Computed values

[r²SCAN] MnP-type PtGe (space group Pnma) (remark: metallic, and in good metals electrons carry most of the heat): Wiedemann–Franz electronic thermal conductivity at room temperature = 33.00 W/mK, mean sound velocity (Debye average) = 2.41 km/s, fastest elastic wave speed in any crystal direction = 4.40 km/s, slowest speed of sound in any crystal direction = 1.87 km/s, polycrystalline acoustic impedance = 57.5 MRayl, amorphous limit of the lattice thermal conductivity at room temperature from the Cahill model = 0.69 W/mK